Q: What does PBEsol give for the band of the O-H stretch of hydrogen-bonded OH bonded to Si (the higher in wavenumber of 2 such; 7 modes per cell) on α-quartz SiO2(0001) with 9.7 geminal silanols per nm² (1.4 nm² cell)?
A: The average length of the bonds undergoing the stretching vibration is 0.991 Å.

Q: What does rev-vdW-DF2 give for the band of the Si-H stretch of SiH bonded to Ge and two Si (2 modes per cell) at the reacting site before the step H* + H* → H2(g) (at two bonded surface atoms (Si-H and Ge-H)) on Si(110)–H surface (cell area 1.3 nm²)?
A: The average length of the bonds undergoing the stretching vibration is 1.507 Å.